Calculated properties

Crystal, Symmetry, Case, Theory, Remark, Result
La-doped wurtzite AlN with La on 16.7% of cation sites, -, "(0001) film, -3% biaxial strain, one Al₄₀La₈N₄₈ SQS", DFT (LDA), not checked against measurements, "κ_⊥ (static, perpendicular to c, fixed strain) 11.58; ε_33^S (static) 13.67"
oxygen vacancy with 2 incorporated hydrogen atoms near the interface of amorphous Al₂O₃ on amorphous InGaZnO₄, -, "z = 2.0 Å into amorphous Al₂O₃, with z = 0 at interface 2", HISS, one site in one model; the passivant doesn't stay bonded at the defect; includes a wider rearrangement of the stack; an unsure charge correction; its depth differs with its charge; the same calculation in HSE06 missed its lab check, defect level (+4/+2) above E_V of a-InGaZnO₄ 3.27 eV
CH₂ adsorbed on C49 TiSi₂(021) with Si termination (a < c < b setting), -, -, RPBE//rev-vdW-DF2, the same calculation in rev-vdW-DF2 missed its lab check, "E_f (vs. CH₄(g), H₂(g)) 1.00 eV"
adlayer of MoCp on Mo/Si-terminated tetragonal MoSi2(110), -, A = 1.25 nm², rev-vdW-DF2, not checked against measurements; lies above a mixture of thinner and denser layers in rev-vdW-DF2, "adsorbate formation energy averaged over the layer, 1.6 nm⁻², with chemical potentials set by Mo(s), CH₄(g) and H₂(g) 4.77 eV"
amorphous SiO2 with 4.1 OH per nm², -, "reaction OH* + AcOH → OAc* + H2O (AcOH = acetic acid), 1.45 nm² cell", ωB97M-V//r2SCAN+rVV10, not checked against measurements; one patch of a glass that a learned potential made; the slab has a lower form, "energy of the adsorbed products relative to the separated reactants -0.50 eV; ΔE, separated reactants → separated products -0.02 eV; net reaction energy with reactants and products at infinite separation and the surface annealed -0.16 eV; desorption energy of the gaseous by-product 0.48 eV"
S vacancy with added 2 F near the interface of amorphous SiO2 on monolayer MoS2, -, at a depth of 1.5 Å in single-layer MoS₂ from interface 1, r2SCAN+rVV10, one site in one model; a nearby site is lower; a lower state of another sort isn't counted; the defect moves or rebonds away from this site; includes a wider rearrangement of the stack; the same calculation in HSE06 missed its lab check, "Fermi level at the 0/-1 charge-state crossover, relative to the monolayer MoS₂ VBM 0.65 eV"
bixbyite In2O3, Ia-3, "Os on In's site, in its lowest form at each charge", DD-r2SCAN, not checked against measurements, relaxation volume in charge state +2 with the Fermi level at the valence band maximum -3.1 Å³; Ω_rel for q = +2 with E_F at the conduction-band minimum 8.3 Å³
amorphous InGaZnO_x (In/Ga/Zn molar ratio 4/2/3), -, hydroxyl's O at an O vacancy holding two H (charge +2), HSE06 on r2SCAN geometries, such values missed their lab check; a learned potential made the glass, "absolute value of C_Q(¹⁷O), averaged over 6 sites 5.19 MHz; min abs(C_Q) of ¹⁷O over 6 sites 2.51 MHz; highest absolute value of C_Q(¹⁷O) across 6 sites 6.71 MHz; ¹⁷O C_Q magnitude std. dev. (1σ, 6 sites) 1.58 MHz"
amorphous InGaZnO_x (In/Ga/Zn molar ratio 3/1/2), -, "24 Zn atoms, melt-quench model no. 7, without defects", LAK on r2SCAN geometries, such values missed their lab check; a learned potential made the glass, "avg. ⁶⁷Zn QCC magnitude (C_Q, all sites) 21.2 MHz; magnitude of the ⁶⁷Zn quadrupole coupling constant C_Q averaged over the 18 atoms with 4 O nearest neighbors 20.2 MHz; magnitude of the ⁶⁷Zn quadrupole coupling constant C_Q averaged over the 5 atoms with 5 O nearest neighbors 19.4 MHz"
Σ9 (7 7 10)/(-1 -1 14)[1-10] asymmetric tilt grain boundary in bcc Mo, -, -, LAK + Landauer transport, the same calculation in r2SCAN missed its lab check, resistance–area product (RA) 1.25 fΩ m²; average reflection probability R for electrons incident from the (7 7 10) grain 58.9 %; average reflection probability R for electrons incident from the (1̄ 1̄ 14) grain 60.1 %; area-normalized Landauer conductance 0.4764 ×10¹⁵ S/m²
"β-Si3N4(0001) with 6.0 OH and 6.0 NH per nm², carrying the product of Ru(dmbd)(CO)3 → Ru(dmbd)(CO)2* + CO", -, "reaction Ru(dmbd)(CO)2* + H2 → RuH(CO)2(dmbd·H)*, 1.50 nm² cell, gas at 10 Pa", transition-state theory on ωB97M-V//r2SCAN+rVV10, not checked against measurements; a lower path may exist; the saddle may be that of another motion; the slab has a lower form, log10[k(250 °C)/s⁻¹] for the adsorbed precursor state reacting 5.3
oxygen vacancy near the a-Al₂O₃/a-InGaZn₄O₇ interface, -, "0.2 Å from interface 2 in a-InGaZn₄O₇, coordinated by 1 Al, 1 In and 1 Zn", HISS, one site in one model; a metastable level in HSE06; the same calculation in HSE06 missed its lab check, defect level (+1/0) above E_V of a-InGaZn₄O₇ 2.40 eV
clean CuO(111) surface, -, "reaction Cu* + Hhfac(g) → Cu(hfac)* + H* (on O) at a top Cu atom (originally bonded to 3 O), cell area 1.39 nm²", RPBE//r2SCAN+rVV10, not checked against measurements; its electronic state is in doubt; r2SCAN+rVV10 distorts this crystal's cell, energy of reaction for ligand uptake -0.08 eV
gaseous GaMe2(NC4H8), -, name: dimethyl(pyrrolidino)gallium, ωB97M-V//ωB97X-D3(BJ), -, N 2p weight in the hole orbital created by vertical ionization 71 %; H 1s weight in the hole orbital created by vertical ionization 13 %; C 2p weight in the hole orbital created by vertical ionization 7 %; Ga 4p weight in the hole orbital created by vertical ionization 6 %; rms radius of the hole orbital for vertical ionization 1.5 Å
"Lu-substituted Al₀.₇₅Sc₀.₂₅N in the layered hexagonal phase, kept flat, with Lu at 12.5% cation-site occupancy", -, "unstressed, disorder represented by a single Al₃₀Sc₁₂Lu₆N₄₈ quasirandom cell", r2SCAN+rVV10, -, Bader charge of Al (average) 2.50 e; Bader charge of Lu (average) 1.92 e; Bader charge of Sc (average) 1.88 e; Bader charge of N (average) -2.28 e
an O vacancy near the interface of SiO2 on Si(001), -, "0.0 Å into the Si from interface 1, total charge +1, reaction: Si-H-Si → Si-Si + H on a nearby anion", DFT-HSE06, "one path at one site in one model; more than one step, with one saddle converged; not checked against measurements", energy barrier from the initial state to the transition state 1.49 eV; energy of the transition state relative to the final state 1.22 eV
orthorhombic HfO₂, Pca2₁, interstitial Mg, r2SCAN with HSE06 band edges, the carriers may be the host's own; a lower state may be missing; a further charge may be stable, most positive stable charge state 2 e; minimum stable charge state 0.00 e
the aqueous equilibrium [Pd(OH)3(H2O)]⁻ ⇌ [Pd(OH)4]²⁻ + H⁺, -, -, PBE0-D3(BJ)/SMD//B3LYP-D4 with 12 explicit outer waters, the same calculation in ωB97M-V/SMD missed its lab check; the method's mean absolute error on like measurements is 2.2 log units, pKa (25 °C) 10.6
hexagonal Ru, P6₃/mmc, "self-supporting film (orientation (101̄0), thickness 0.7 nm), 6 atomic planes, Ru termination top and bottom with bulk-truncated d_12 = 0.78 Å, ordered H adsorption on the top side, coverage 8.7 atoms/nm², 300 K, I ∥ [12̄10]", DFT-r2SCAN, "not checked against measurements; magnetic here, unlike the bulk, perhaps spuriously; functionals differ widely on its moments", ballistic Landauer conductance per unit width at μ − E_F = -0.2 eV 13.8 G₀/nm; ballistic Landauer conductance per unit width at μ − E_F = -0.1 eV 13.7 G₀/nm; ballistic Landauer conductance per unit width at μ − E_F = +0.1 eV 13.9 G₀/nm; ballistic Landauer conductance per unit width at μ − E_F = +0.2 eV 14.4 G₀/nm
gaseous HfCp2(OH), -, name: bis(cyclopentadienyl)(hydroxo)hafnium, ωB97X-D3(BJ), -, shortest Hf–C bond length (central atom to ligand) 2.465 Å; longest Hf(center)–C(ligand) distance 2.515 Å; Hf–O interatomic distance 1.983 Å; θ(Cp-Hf-Cp) 135 degrees; smallest angle subtended at Hf by a Cp centroid and O 111 degrees; maximum Cp_cent–Hf–O angle 113 degrees
gas-phase DEA reaction TeO₂Cl₂ + e⁻ → TeO₂Cl⁻ + Cl, -, -, r2SCAN-D4//ωB97X-D3(BJ), not checked against measurements, thermodynamic threshold energy at 0 K -2.09 eV
gaseous IrHCl, -, name: chlorohydridoiridium, r2SCAN-D4//ωB97X-D3(BJ), not checked against measurements, vertical ionization energy 9.01 eV; AIE 8.92 eV; AEA 2.68 eV; vertical photodetachment energy of the anion 2.97 eV
hexagonal Zr, P6₃/mmc, "(0001) intrinsic stacking fault with ...ABABCBCB... stacking, ε_zz = +3% (z ∥ plane normal), enthalpy at the corresponding fixed σ_zz", PBEsol on r2SCAN geometries, not checked against measurements, planar fault energy 147 mJ/m²
low-density amorphous InGaZnO₄ (4.75 g/cm³), -, "O atom (bonded to 2 Ga and 1 Zn; 2.84 Å from the defect) at interstitial H (charge -1; as H on metal; nearest metals Ga at 1.6 Å, Ga at 3.3 Å, Zn at 3.5 Å, Zn at 3.5 Å and Ga at 3.6 Å)", HSE06 on r2SCAN geometries, such values missed their lab check; a learned potential made the glass; usually not the lowest form at this charge; includes a lasting rearrangement of the glass, ¹⁷O quadrupole coupling constant (C_Q) 5.64 MHz
hexagonal Si₂Ta, P6₂22, "Fe_Ta at the (0001) stacking fault, R = 1/6[21̄1̄0]", PBEsol on r2SCAN geometries, not checked against measurements; this method finds another magnetic state, "segregation energy at the site closest to the fault plane (negative = bound) 0.422 eV; E_seg at the most stable site near the fault, negative for binding -0.137 eV"
orthorhombic N₂OSi₂, Cmc2₁, "substitutional C on the N site adjacent to substitutional C on the N site, charge 0, C1 symmetry, atom: the other of the defect's two C, with 3 Si as neighbours", DFT-r2SCAN, -, on-site force constant along the stiffest axis (all other atoms fixed) 35.9 eV/Å²; middle eigenvalue of the on-site force-constant matrix with all other atoms held fixed 35.2 eV/Å²; lowest eigenvalue of the single-atom Hessian (all other atoms frozen) 8.29 eV/Å²
4H-CSi, P6₃mc, "substitutional Pt on the Si site, 4H structure, h site of the Si sublattice, defect charge +2, scattering by free carriers omitted, mean over directions", r2SCAN + T-matrix and Boltzmann transport, this method missed its lab check on dopants that give free carriers; the defect's scattering is probably a little low, "κ_ph (T = 300 K, n_def = 1 × 10¹⁷ cm⁻³) 423 W/m-K; lattice thermal conductivity at 300 K for a defect concentration of 1 × 10¹⁸ cm⁻³ 393 W/m-K; 300 K lattice thermal conductivity at a defect density of 1E19 cm-3 298 W/m-K; 300 K lattice thermal conductivity at a defect density of 1E20 cm-3 136 W/m-K"
Si(001)-(2×1) surface terminated with hydrogen except at the reaction site, -, "band of the umbrella of SiH3 bonded to Ge (one mode per cell) at the reacting site after the step SiH4(g) → SiH3* + H* (at the two atoms of one dimer (bare Ge and bare Ge)), simulation cell of 2.4 nm²", rev-vdW-DF2, the product may have lower forms, harmonic frequency 824 cm⁻¹
the gas-phase reaction AlMe2(OtBu) → AlMe2 + OtBu, -, -, r2SCAN-D4//PBE0-D3(BJ), not checked against measurements, bond dissociation enthalpy (BDE) at 298 K 466.0 kJ mol⁻¹
sublimation 1/2 Ga2(OtBu)2(Me)2Cl2(s) → GaC5ClH12O(g), -, "molecular solid, P21/c, 2 f.u. per primitive cell", r2SCAN+rVV10//rev-vdW-DF2, the same calculation in rev-vdW-DF2 missed its lab check on differences between like compounds, "vibrationless sublimation energy Δ_subE at 0 K 168.5 kJ mol⁻¹; sublimation enthalpy at 298 K, estimated as the static lattice energy magnitude minus 2RT 163.6 kJ mol⁻¹"
layered hexagonal (held flat) ZnO with Na on 16.7% of the cation sites and Al on 16.7% of the cation sites, -, "stress-free, one quasi-random Zn32Na8Al8O48 cell", DFT (LDA), not checked against measurements, total energy difference with respect to the wurtzite phase 62.6 meV per formula unit
clean α-Al₂O₃(0001), -, "Si atom (bonded to 3 O of the surface) of reacted SiH2 (split into Si (on O) and 2 × H (on Al)), surface coverage 0.73 nm⁻²", HSE06 ΔSCF on r2SCAN+rVV10 geometries, not checked against measurements; other products may be lower, "Si 2p3/2 XPS peak shift in binding energy, referenced to Si with 2 bonded H neighbours in SiH₂ vapour -1.86 eV"